Calculated properties

RPBE on r2SCAN geometries predicts that a gallium substitutional on vanadium (Ga<sub>V</sub>) in N1 V2 (P-31m, No. 162) (remark: not checked against measurements) has a defect formation energy of dissolved Ga, chemical potentials fixed by bulk Ga and bulk V of 2.61 eV.
HSE06 on r2SCAN geometries gives a Zn atom (bonded to 5 O; 2.45 Å from the defect) at two interstitial H from a split H2 (charge 0; as one H on metal and a hydroxyl; the metals nearest to either H are Zn at 1.6 Å, Zn at 1.7 Å, Zn at 2.5 Å, Zn at 2.5 Å and In at 2.7 Å) in amorphous In-Zn oxide (In:Zn = 1:3) (remark: such values missed their lab check; a learned potential made the glass; includes a lasting rearrangement of the glass) a ⁶⁷Zn NMR quadrupolar coupling parameter C_Q of 13.0 MHz.
rev-vdW-DF2//r2SCAN+rVV10 gives the etch step CH3F(g) → CH3 (on 2 Ag) + F (on 3 Ag) (CH3F breaking its C-F bond) on pristine Ag(111) surface (surface area of 1.15 nm² per cell) (remark: not checked against measurements) a forward activation barrier starting from the adsorbed reactant of 1.51 eV, a transition-state energy relative to the separated reactants of 1.35 eV, an activation energy of the reverse reaction of 0.99 eV and an overall energy barrier (largest energy rise from any state to any later state) of 1.51 eV.
r2SCAN predicts that a regular Si atom (as a self-trapping site) near the interface of SiO2 on the polar faces of 4H-SiC (5.3 Å into the amorphous SiO2 from interface 2, the C face, (000-1), of 4H-SiC against SiO2, at a site bonded to 4 O, Fermi level at the VBM of 4H-SiC) (remark: one site in one model; not checked against measurements) has a formation energy relative to the as-built neutral site at charge 0 of 0.00 eV.
ωB97X-D3(BJ) predicts that the activated complex in the gas-phase protolytic reaction SnCl<sub>4</sub> + HN(CH<sub>3</sub>)<sub>2</sub> → Sn(N(CH<sub>3</sub>)<sub>2</sub>)Cl<sub>3</sub> + HCl (singlet pathway) has an absolute frequency of the imaginary mode of 134 cm-1 and a sum of Hirshfeld atomic charges Σq over the fragment from reactant 1 of -0.15 e.
r2SCAN predicts that a tantalum–scandium defect pair (TaHf–ScHf) in monoclinic HfO<sub>2</sub> (P2<sub>1</sub>/c, No. 14) (lowest-energy configuration for each charge state) (remark: the supercell may bias an open shell's anisotropy; not checked against measurements) has a lowest principal elastic dipole moment at charge -1 and E<sub>F</sub> = E<sub>v</sub> (positive sign: defect expands the lattice) of -5.0 eV, a second-largest principal value of the elastic dipole tensor P<sub>ij</sub> at q = -1 with the Fermi level at the valence band edge (positive sign for expansion) of -2.8 eV and a P<sub>1</sub> in the -1 charge state for E<sub>F</sub> = E<sub>v</sub> (elastic dipole principal values ordered P<sub>1</sub> ≥ P<sub>2</sub> ≥ P<sub>3</sub>, positive for dilatation of the crystal) of 2.2 eV.
r2SCAN+rVV10 gives a Si atom (in SiH3; bonded to 3 H, and to O of the surface) of the adsorbed product of the step O-H* + SiH3(NiPr2) → O-SiH3* + HNiPr2 on α-quartz SiO2(0001) with 9.7 geminal silanols per nm² (coverage 0.70 per nm²) (remark: the product may have lower forms) an interatomic distance between bonded Si and H atoms of 1.48 Å, a distance from adsorbate Si to the bonded surface O atom of 1.66 Å and a vertical position with respect to the top non-H surface atom prior to adsorption of 1.6 Å.
r2SCAN predicts that a single interstitial Nb atom in a-Ti<sub>42</sub>Si<sub>8</sub>N<sub>50</sub> (initial guess: largest voids, structure relaxed, mean across sites) (remark: not checked against measurements; a learned potential made the glass) has an E<sub>sol</sub> vs. bulk Nb of -0.28 eV.